## N on Si's site near the interface of SiO2 on Si(001) (model 3), 3.9 Å from interface 1 on the Si side
HISS results
remark: one site in one model; the same calculation in HSE06 missed its lab check
transition level above valence band of Si (+1/0): 0.05 eV
transition level above valence band of Si (0/-1): 1.01 eV